trigonal RbFeO₆I (space group P312)
functional: PBEsol+DMFT
maximum long-time d-shell magnetic moment in the paramagnetic phase: 2.027 Bohr magnetons
maximum equal-time d-shell moment: 2.340 Bohr magnetons